Computed values

With DFT (PBE), we obtain for tetragonal HfO₆Sr₂Ti [I4/m] (uniaxial strain ∥ [110]: -1%) (remark: doubtful) a conduction-band effective mass of 0.82 m₀.